Calculated properties

TaNb2Pd (Cmmm) was studied in DFT (r2SCAN), where its interband ε2 at 0.5 eV equals 70, its interband ε2 at 0.75 eV equals 67, its interband ε2 at 1 eV equals 58, its interband ε2 at 1.25 eV equals 46, its interband ε2 at 1.5 eV equals 37 and its interband ε2 at 2 eV equals 28.

Within DFT (r2SCAN), Ca2Pd6Sb (C2/m) is found to have a formation energy from the elements of -0.64 eV/atom.

Within DFT (r2SCAN), TiTaB (Cmcm) is found to have a number of electrons in occupied 3d states per Ti atom of 2.8, a titanium 3d band centre (filled states only, Fermi level at zero) of -1.79 eV, a number of electrons in occupied 5d states per Ta atom of 4.0, a tantalum 5d band centre (filled states only, Fermi level at zero) of -1.81 eV, a number of electrons in occupied 2p states per B atom of 2.6 and a boron 2p band centre (filled states only, Fermi level at zero) of -3.51 eV.

Within DFT (r2SCAN), Rh6In2C (Fm-3m) is found to have a number of electrons in occupied 2p states per C atom of 3.0 and a carbon 2p band centre (filled states only, Fermi level at zero) of -6.02 eV.

Within DFT (r2SCAN), RbNi(CN)2Cl (I4/mmm) is found to have a spacing between the uppermost valence band and the next one of like spin of 0.17 eV.

Within r2SCAN+rVV10, Ba2RhCu2 (R-3m) is found to have a mean atomic volume of 30.0 Å3/atom.

Within DFT (r2SCAN), FeCo3 (C2/m) is found to have a shortest Co–Co bond length of 2.43 Å and a nearest-neighbour Fe–Co distance of 2.43 Å.

AsO2 (Pnma) was studied in r2SCAN+rVV10, where its single-crystal elastic constant C11 equals 44.8 GPa, its single-crystal elastic constant C12 equals 23.9 GPa, its single-crystal elastic constant C13 equals 21.0 GPa, its single-crystal elastic constant C22 equals 187 GPa, its single-crystal elastic constant C23 equals 41.8 GPa and its single-crystal elastic constant C33 equals 65.4 GPa.

Mg2ZnSi2 (P-1) was studied in DFT (r2SCAN), where its number of electrons in occupied 3d states per Zn atom equals 10, its zinc 3d band centre (filled states only, Fermi level at zero) equals -8.13 eV, its number of electrons in occupied 3p states per Si atom equals 3.9 and its silicon 3p band centre (filled states only, Fermi level at zero) equals -3.47 eV.

Within DFT (r2SCAN), Ca5Zn2In (I4/mcm) is found to have a μ0M of 0.003 T and a spin polarization at EF of -22 %.

Within DFT (r2SCAN), millerite (NiS) (R3m) is found to have an absorption cross section per unit volume of a small sphere in water from 400 to 700 nm of 22 μm²/μm³ and an absorption cross section per unit volume of a small sphere in water from 700 to 1350 nm of 4.3 μm²/μm³.

Ba2AuHfSe5 (Cmc21) was studied in r2SCAN+rVV10, where its modulus of rigidity (G) equals 18.5 GPa, its elastic modulus equals 48.6 GPa, its negative ratio of transverse to axial strain equals 0.31, its density equals 6.90 g/cm3, its K equals 40.4 GPa and its A^U equals 2.2.

Sc6Rh5Al (Immm) was studied in DFT (r2SCAN), where its mean atomic volume equals 17.0 Å3/atom.

Sr2Pd4ZnIn3 (P-4m2) was studied in DFT (r2SCAN), where its nearest-neighbour Pd–In distance equals 2.63 Å, its nearest-neighbour Pd–Zn distance equals 2.63 Å and its nearest-neighbour Sr–Pd distance equals 3.42 Å.

CuRe2(NH3)4O8 (P-1) was studied in r2SCAN+rVV10, where its formation energy relative to the convex hull equals 11 meV atom⁻¹, its cohesive energy (E_coh) equals 4.28 eV/atom, its density equals 3.83 g/cm3 and its spin-orbit-corrected formation energy per atom equals -0.936 eV/atom.

ZrRh4Al3 (R-3m) was studied in DFT (r2SCAN), where its ħω_p equals 3.75 eV, its root mean square (RMS) electron velocity on the Fermi surface equals 4.30 ×10⁵ m/s, its ρ0 × λ equals 16.8 ×10⁻¹⁶ Ω m², its smallest intraband plasma frequency equals 3.18 eV, its maximum plasma frequency equals 4.01 eV and its electrical resistivity times electron mean free path (ρ·λ) for transport along the best axis equals 14.5 ×10⁻¹⁶ Ω m².